DFT results

r2SCAN run on Al3GaV12 in Pmmm finished: enthalpy of formation = -0.2 eV atom⁻¹